## HfSiO4 [I41/amd], Si on Hf's site next to a vacancy of O, charge 0, atom: Si with 5 O at 1.71 to 1.92 Å and 1 Si at 2.54 Å, part of the defect
HSE06 ΔSCF on r²SCAN geometries results
remark: such values missed their lab check; the frozen core may make Si's shifts 10 to 20% too large
Si 2p core-level binding energy shift from the defect-free crystal: 2.25 eV

## amorphous indium gallium oxide with an atomic In:Ga ratio of 1:2, O atom (bonded to 1 In and 2 Ga at 1.86 to 2.18 Å), melt-quench model no. 7, without defects
HSE06 on r²SCAN geometries results
remark: such values missed their lab check; a learned potential made the glass
¹⁷O QCC (C_Q): 5.39 MHz